With rev-vdW-DF2, we obtain for the reaction TiCpCl3* + H* → TiCpCl2* + HCl* on Si-terminated TiSi(210) (axes b < c < a) (remark: this method puts whole depositions too far uphill) a reaction energy (each species adsorbed separately) of 0.72 eV.

Calculations on Si3H8* → SiH3SiH2* + SiH3* on Si-terminated TaSi2(10-12) with 11.8 preadsorbed Si atoms/nm² (simulation cell of 1.53 nm² in the surface plane) with RPBE//rev-vdW-DF2 (remark: not checked against measurements) yield a reaction energy (each species adsorbed separately) of -1.57 eV.

With optB88-vdW//rev-vdW-DF2, we obtain for the CH3CH* → CH3* + CH* step on the ScSi(010) slab with Sc and Si in its terminating layer (bulk axis order c < a < b) (remark: not checked against measurements) a reaction energy (each species adsorbed separately) of -0.51 eV.

Calculations on the step in which adsorbed CHCCHCHCHCCH and adsorbed O react to give adsorbed CHCCHCHCHCC and adsorbed OH on Rh(100) with optB88-vdW//rev-vdW-DF2 (remark: not checked against measurements) yield a reaction energy (each species adsorbed separately) of 0.24 eV.

With r²SCAN+rVV10//rev-vdW-DF2, we obtain for CH2CCH(a) → CH2(a) + CHC(a), HfN(100), Hf/N termination (remark: not checked against measurements) a reaction energy (each species adsorbed separately) of 0.56 eV.

With rev-vdW-DF2, we obtain for the reaction SiI3OH* → SiI3* + OH* on Si-terminated hexagonal MoSi2(10-11) (remark: not checked against measurements; the surface itself rearranges; an adsorbate has partly split) a reaction energy (each species adsorbed separately) of -1.13 eV.

With optB88-vdW//rev-vdW-DF2, we obtain for the reaction Cu(acac)2* + H* → Cu(acac)* + Hacac* on Al/Cu-terminated θ-CuAl2(101) (Hacac: acetylacetone (enol), acac: acetylacetonate) (remark: this method puts whole depositions too far uphill) a reaction energy (each species adsorbed separately) of 0.57 eV.

With r²SCAN+rVV10//rev-vdW-DF2, we obtain for CH3CH2OH* → CH2CH2OH* + H* on Mo(110) already carrying 2.9 × 10¹⁴ (CH3)3CN/cm² (simulation cell of 1.75 nm² in the surface plane) (remark: not checked against measurements) a reaction energy (each species adsorbed separately) of -0.50 eV.

With RPBE//rev-vdW-DF2, we obtain for the reaction CHC* + O* → C2* + OH* on Ir(100) (remark: not checked against measurements) a reaction energy (each species adsorbed separately) of 0.73 eV.

Calculations on H2O(a) → OH(a) + H(a) on Ru(10-15) precovered with 1.2 2,4-dimethylpentadienyl/nm² (1.69 nm² cell, dmpd: 2,4-dimethylpentadienyl) with rev-vdW-DF2 (remark: not checked against measurements) yield a reaction energy (each species adsorbed separately) of -0.76 eV.

Calculations on the reaction Al(N(CH3)2)3I* → Al(N(CH3)2)3* + I* on Al-terminated D023-ZrAl3(110) with r²SCAN+rVV10//rev-vdW-DF2 (remark: this method puts whole depositions too far uphill) yield a reaction energy (each species adsorbed separately) of -0.71 eV.

Calculations on the reaction CH3N* → CH2N* + H* on Al/Ru-terminated RuAl(110) with r²SCAN+rVV10//rev-vdW-DF2 (remark: not checked against measurements; the slab's lower magnetic state isn't used) yield a reaction energy (each species adsorbed separately) of -0.32 eV.

With optB88-vdW//rev-vdW-DF2, we obtain for the reaction SiH2Cl2* → SiHCl2* + H* on Ni/Si-terminated NiSi(111) precovered with 1.9 Me-amd per nm² (1.54 nm² cell, Me-amd: N,N'-dimethylacetamidinate) (remark: not checked against measurements; an adsorbed state may be short-lived; the layer rearranges into a higher form than its reference, and a lower one may exist; the search may have missed a lower arrangement of the layer) a reaction energy (each species adsorbed separately) of -1.09 eV.

With optB88-vdW//rev-vdW-DF2, we obtain for the Mo3Si(110) surface reaction SiH2I2* → SiHI2* + H* (Si-terminated slab, 8.9 at./nm² of preadsorbed Si) (simulation cell of 1.35 nm² in the surface plane) (remark: not checked against measurements; an adsorbed state may be short-lived) a reaction energy (each species adsorbed separately) of -0.74 eV.

Calculations on the reaction BH2* → BH* + H* (decomposition of an adsorbed fragment; the group's H moves to a surface C atom that is two bonds from its site) at two neighbouring top atoms (C-BH2 and bare C) on otherwise H-covered diamond(111) (periodic cell with a 0.88 nm² cross section) with r²SCAN+rVV10 (remark: not checked against measurements) yield a reaction energy of 0.12 eV.

Calculations on the reaction C2H5* + H* → C2H6(g) (recombinative desorption) at two neighbouring top atoms (N-C2H5 and N-H) on otherwise H-covered GaN(000-1) (H on three top atoms in four, 1.05 nm² cell) with rev-vdW-DF2//r²SCAN+rVV10 (remark: not checked against measurements; its electronic state is in doubt) yield a reaction energy (to the adsorbed products, before desorption) of 3.68 eV and a desorption energy of the gaseous product of 0.24 eV.

Calculations on the ligand transfer F* + Sn(acac)2 → acac* + SnF(acac), which hands acac to a top Sn atom (originally bonded to 5 O and 1 F) on fluorinated rutile SnO2(110), with 9.3 F per nm² (1.29 nm² cell) with RPBE//r²SCAN+rVV10 (remark: not checked against measurements; sensitive to the slab's thickness) yield a reaction energy (from the separated reactants to the separated products) of 0.61 eV, a reaction energy (from the separated reactants to the adsorbed products, before desorption) of 1.33 eV and a desorption energy of the gaseous product of -0.72 eV.

With RPBE//r²SCAN+rVV10, we obtain for the etch step *TaO + *F → TaOF(g) (the Ta is an adatom, and takes F from the terrace) on Ta(110) with 0.8 F per nm² on its terrace (1.23 nm² cell) (remark: not checked against measurements; its electronic state is in doubt) a reaction energy (to the separated products) of 3.77 eV, a reaction energy (to the adsorbed products, before desorption) of -0.55 eV and a reaction energy (to the adsorbed product in its lowest form found) of -0.93 eV.

With ωB97M-V//r²SCAN+rVV10 with a CCSD(T) cluster correction, we obtain for the etch step (*O)3Si(OH) + HF(g) → (*O)2SiF(OH) + *OH (HF breaking the Si-O back bond, with a neighbouring group of the surface as the proton's relay) on OH-covered amorphous SiO2 (4.1 nm⁻²) (four-coordinate silicon site, initial bond distances to oxygen 1.60, 1.63, 1.64 and 1.64 Å, 1.45 nm² cell) (remark: not checked against measurements; one patch of a glass that a learned potential made; one site of one small amorphous model; the surface is metastable, as it has a lower form) a reaction energy (from the separated reactants to the product) of 0.12 eV.

Calculations on CH3OH(a) → CH3(a) + OH(a), CoSi2(110), Co/Si termination with optB88-vdW//rev-vdW-DF2 (remark: not checked against measurements) yield a reaction energy (each species adsorbed separately) of -1.37 eV.

Calculations on the reaction Zn (adatom) + Ga (top layer) → Zn (top layer) + Ga (adatom) (an adatom's exchange into the top layer) on clean GaP(110) surface (1.25 nm² slab cell) with RPBE//r²SCAN+rVV10 (remark: not checked against measurements) yield a reaction energy of -0.05 eV.

Calculations on the reaction PH2* → PH* + H* (decomposition of an adsorbed fragment; the group's H moves to a surface Ge atom that is two bonds from its site, and its P atom bonds to a surface Ge atom that is two bonds from its site) at the two atoms of one dimer (Ge-PH2 and Ge-H) on otherwise clean Ge(001)-2×1 under −1.5% in-plane strain (2.48 nm² slab cell) with HSE06-D3(BJ)//r²SCAN+rVV10 (remark: not checked against measurements) yield a reaction energy (to the product, at the best site found) of 0.07 eV.

Calculations on C2(ads) → 2 C(ads) on NiAl(100) (Al termination) with RPBE//rev-vdW-DF2 (remark: not checked against measurements) yield a reaction energy (each species adsorbed separately) of -1.07 eV.

Calculations on the CHOH* → HCO* + H* step on a η2-CuAl(001) slab with Al/Cu termination, Miller indices referred to axes b < c < a with rev-vdW-DF2 (remark: not checked against measurements) yield a reaction energy (each species adsorbed separately) of -0.54 eV.

With HSE06-D3(BJ)//r²SCAN+rVV10, we obtain for the etch step (*GeH)(*Si)2Si(OH) + HBr(g) → (*GeH)(*Si)SiBr(OH) + *SiH (HBr breaking the Si-Si back bond) on Si0.5Ge0.5(100), with OH on each dimer's Si and H on its Ge, on alternate sides of the row (at a site where one Si atom starts bonded to O at 1.66, Si at 2.35, Si at 2.37, Ge at 2.47 Å, 1.22 nm² cell) (remark: not checked against measurements; one random arrangement of the alloy; other bonds change too) a reaction energy (from the separated reactants to the product) of -0.54 eV.

Calculations on the surface dissociation step H2O2(ad) → 2 OH(ad) on cobalt(0001) with optB88-vdW//rev-vdW-DF2 (remark: not checked against measurements) yield a reaction energy (each species adsorbed separately) of -4.03 eV.

With RPBE//r²SCAN+rVV10, we obtain for the etch step (*Si)3SiBr + HCl(g) → (*Si)2SiBrCl + *SiH (HCl breaking the Si-Si back bond) on Si(111), with one H on each top Si atom (1.15 nm² cell) (remark: not checked against measurements; other bonds change too; the product probably lies well above its usual form) a reaction energy (from the separated reactants to the product) of 1.87 eV.

Calculations on the reaction AlH(CH3)2* → AlH(CH3)* + CH3* on Al-terminated Al3Ta(110) precovered with 8.6 Cl per nm² (1.4 nm² cell) with r²SCAN+rVV10//rev-vdW-DF2 (remark: this method puts whole depositions too far uphill; the surface itself rearranges; the layer rearranges into a lower form than its reference; an adsorbed state may be short-lived; the layer has a lower arrangement that the search missed; may include a further rebuilding of the surface) yield a reaction energy (each species adsorbed separately) of 0.64 eV.

Calculations on the reaction Ge-S + HBr → Ge-Br + H-S of one molecule with one Ge-S bond in GeS2 in the amorphous state (at one Ge–S–Ge linkage of 104°, 2.14 Å breaking bond selected for a low-energy final state, target Ge bonded to 3 S, leaving S to 2 Ge) with r²SCAN on r²SCAN+rVV10 geometries (remark: the same calculation in r2SCAN+rVV10 missed its lab check on reaction energies; a learned potential made the glass; the molecule splits at another bond first; the attacked bond doesn't fully break) yield a reaction energy (from the free gas and the empty glass, negative if favourable) of -0.79 eV.

Calculations on the reaction H2* + Cl* → HCl* + H* on Co/Si-terminated CoSi(100) precovered with 8.5 Cl per nm² (simulation cell of 1.17 nm² in the surface plane) with RPBE//rev-vdW-DF2 (remark: not checked against measurements; the surface itself rearranges; the layer rearranges into a higher form than its reference, and a lower one may exist) yield a reaction energy (each species adsorbed separately) of -1.13 eV.

With optB88-vdW//rev-vdW-DF2, we obtain for the reaction NH3* → NH2* + H* on Al-terminated Ni2Al3(10-11) (remark: not checked against measurements) a reaction energy (each species adsorbed separately) of -1.04 eV.

With r²SCAN+rVV10, we obtain for the reaction Ge-Se + HCl → Ge-Cl + H-Se of one molecule with one Ge-Se bond in GeSe in the amorphous state (lowest identified by screening such bonds) (remark: this method missed its lab check on reaction energies; a learned potential made the glass) a reaction energy (from the free gas and the empty glass, negative if favourable) of -0.15 eV.